[r²SCAN] RhBe in Pm-3m: bulk modulus B = 225 GPa
[r²SCAN+rVV10] CoP2 in P21/c: bulk modulus B = 180 GPa
[r²SCAN+rVV10] Na₄PbO₄ in P-1: bulk modulus B = 52 GPa
[r²SCAN] Ba₄Ti₃O₁₀ in Fmm2: bulk modulus B = 105 GPa
[r²SCAN] YRuGa₃ in Pm-3m: bulk modulus B = 121 GPa
[r²SCAN] Sc₂ZrTe₄ in C2/m: bulk modulus B = 52 GPa
[r²SCAN+rVV10] PrIr2Zn4 in P42/mnm: bulk modulus B = 129 GPa
[r²SCAN+U+rVV10] trirutile Cr₂WO₆: bulk modulus B = 239 GPa